Simulation summary

At the r²SCAN level, MoSi [Pnma, no. 62] shows a 4d-projected local density of states at the Fermi level per eV per molybdenum atom of 0.18 and a 3p-projected local density of states at the Fermi level per eV per silicon atom of 0.029.
According to r²SCAN, Au2BiGa2 [I4/mmm, no. 139] has a 5d-projected local density of states at the Fermi level per eV per gold atom of 0.11, a 4s-projected local density of states at the Fermi level per eV per gallium atom of 0.14, a 4p-projected local density of states at the Fermi level per eV per gallium atom of 0.25, a 6s-projected local density of states at the Fermi level per eV per bismuth atom of 0.029 and a 6p-projected local density of states at the Fermi level per eV per bismuth atom of 0.60.
At the r²SCAN level, Pd14SnTe [P4/mmm, no. 123] shows a 4d-projected local density of states at the Fermi level per eV per palladium atom of 0.75, a 5s-projected local density of states at the Fermi level per eV per tin atom of 0.097, a 5p-projected local density of states at the Fermi level per eV per tin atom of 0.23, a 5s-projected local density of states at the Fermi level per eV per tellurium atom of 0.10 and a 5p-projected local density of states at the Fermi level per eV per tellurium atom of 0.40.
According to r²SCAN, Nb3W [Fm-3m] has a 4d-projected local density of states at the Fermi level per eV per niobium atom of 0.96 and a 5d-projected local density of states at the Fermi level per eV per tungsten atom of 0.75.
According to r²SCAN, CaCrCuAs2 [I-4m2] has a 3d-projected local density of states at the Fermi level per eV per calcium atom of 0.23, a 3d-projected local density of states at the Fermi level per eV per chromium atom of 0.79, a 3d-projected local density of states at the Fermi level per eV per copper atom of 0.15, a 4s-projected local density of states at the Fermi level per eV per arsenic atom of 0.030 and a 4p-projected local density of states at the Fermi level per eV per arsenic atom of 0.35.
According to r²SCAN, In2LaPd8 [C2/m, no. 12] has a 5d-projected local density of states at the Fermi level per eV per lanthanum atom of 0.47, a 4f-projected local density of states at the Fermi level per eV per lanthanum atom of 0.028, a 4d-projected local density of states at the Fermi level per eV per palladium atom of 0.23, a 5s-projected local density of states at the Fermi level per eV per indium atom of 0.11 and a 5p-projected local density of states at the Fermi level per eV per indium atom of 0.38.
According to r²SCAN, As2BaMnRh [I-4m2, no. 119] has a 5d-projected local density of states at the Fermi level per eV per barium atom of 0.25, a 3d-projected local density of states at the Fermi level per eV per manganese atom of 0.38, a 4d-projected local density of states at the Fermi level per eV per rhodium atom of 0.76, a 4s-projected local density of states at the Fermi level per eV per arsenic atom of 0.023 and a 4p-projected local density of states at the Fermi level per eV per arsenic atom of 0.36.
At the r²SCAN level, PuSi [Pnma, no. 62] shows a 6d-projected local density of states at the Fermi level per eV per plutonium atom of 0.21, a 5f-projected local density of states at the Fermi level per eV per plutonium atom of 0.47 and a 3p-projected local density of states at the Fermi level per eV per silicon atom of 0.079.
At the r²SCAN level, Ag2AlCu [P4mm, no. 99] shows a 4d-projected local density of states at the Fermi level per eV per silver atom of 0.046, a 3d-projected local density of states at the Fermi level per eV per copper atom of 0.080 and a 3p-projected local density of states at the Fermi level per eV per aluminum atom of 0.31.
At the r²SCAN level, LaPd2SbSn [P4/nmm, no. 129] shows a 5p-projected local density of states at the Fermi level per eV per antimony atom of 0.45.
According to r²SCAN, B2Ba2Pt7Sr [R-3m, no. 166] has a 5d-projected local density of states at the Fermi level per eV per barium atom of 0.20, a 4d-projected local density of states at the Fermi level per eV per strontium atom of 0.076, a 5d-projected local density of states at the Fermi level per eV per platinum atom of 0.13 and a 2p-projected local density of states at the Fermi level per eV per boron atom of 0.18.
According to r²SCAN, AuMg2Y [Cmcm, no. 63] has a 4d-projected local density of states at the Fermi level per eV per yttrium atom of 1.22 and a 5d-projected local density of states at the Fermi level per eV per gold atom of 0.046.
At the r²SCAN level, Al12Pt7Sc2 [P-6, no. 174] shows a 3d-projected local density of states at the Fermi level per eV per scandium atom of 0.66, a 5d-projected local density of states at the Fermi level per eV per platinum atom of 0.16 and a 3p-projected local density of states at the Fermi level per eV per aluminum atom of 0.27.
At the r2SCAN+rVV10 level, BiLa4N2Sb2 [C2/m, no. 12] shows a 2p-projected local density of states at the Fermi level per eV per nitrogen atom of 0.020.
At the r²SCAN level, AgGa5Sc6 [Cmmm, no. 65] shows a 3d-projected local density of states at the Fermi level per eV per scandium atom of 0.79, a 4d-projected local density of states at the Fermi level per eV per silver atom of 0.11, a 4s-projected local density of states at the Fermi level per eV per gallium atom of 0.024 and a 4p-projected local density of states at the Fermi level per eV per gallium atom of 0.18.
According to r²SCAN, Pd2Ag3Au6 [C2/m] has a 4d-projected local density of states at the Fermi level per eV per palladium atom of 0.36, a 4d-projected local density of states at the Fermi level per eV per silver atom of 0.046 and a 5d-projected local density of states at the Fermi level per eV per gold atom of 0.093.
According to r²SCAN, IrO6RhSr2 [C2/m, no. 12] has a 4d-projected local density of states at the Fermi level per eV per strontium atom of 0.013, a 4d-projected local density of states at the Fermi level per eV per rhodium atom of 0.81, a 5d-projected local density of states at the Fermi level per eV per iridium atom of 0.33 and a 2p-projected local density of states at the Fermi level per eV per oxygen atom of 0.15.
According to r2SCAN+rVV10, AuMnTe2 [P21/m, no. 11] has a 3d-projected local density of states at the Fermi level per eV per manganese atom of 0.20, a 5d-projected local density of states at the Fermi level per eV per gold atom of 0.066, a 5s-projected local density of states at the Fermi level per eV per tellurium atom of 0.015 and a 5p-projected local density of states at the Fermi level per eV per tellurium atom of 0.42.
At the r²SCAN level, BaRh2Sb2 [P4/nmm] shows a 5d-projected local density of states at the Fermi level per eV per barium atom of 0.46, a 4d-projected local density of states at the Fermi level per eV per rhodium atom of 0.85, a 5s-projected local density of states at the Fermi level per eV per antimony atom of 0.039 and a 5p-projected local density of states at the Fermi level per eV per antimony atom of 0.44.
According to r²SCAN, BaPdZn [P63/mmc, no. 194] has a 5d-projected local density of states at the Fermi level per eV per barium atom of 0.65, a 4d-projected local density of states at the Fermi level per eV per palladium atom of 0.12 and a 3d-projected local density of states at the Fermi level per eV per zinc atom of 0.005.
At the r²SCAN level, VFe2Ru [F-43m] shows a 3d-projected local density of states at the Fermi level per eV per vanadium atom of 0.40, a 3d-projected local density of states at the Fermi level per eV per iron atom of 0.31 and a 4d-projected local density of states at the Fermi level per eV per ruthenium atom of 0.19.
According to r²SCAN, Pt5Sc4Zn [P4/mmm, no. 123] has a 3d-projected local density of states at the Fermi level per eV per scandium atom of 0.46, a 5d-projected local density of states at the Fermi level per eV per platinum atom of 0.24 and a 3d-projected local density of states at the Fermi level per eV per zinc atom of 0.004.
According to r²SCAN, Tb5Tl3 [I4/mcm, no. 140] has a 5d-projected local density of states at the Fermi level per eV per terbium atom of 0.56, a 6s-projected local density of states at the Fermi level per eV per thallium atom of 0.012 and a 6p-projected local density of states at the Fermi level per eV per thallium atom of 0.29.
According to r²SCAN, Ag2MgY2 [P4/mbm, no. 127] has a 4d-projected local density of states at the Fermi level per eV per yttrium atom of 1.68 and a 4d-projected local density of states at the Fermi level per eV per silver atom of 0.053.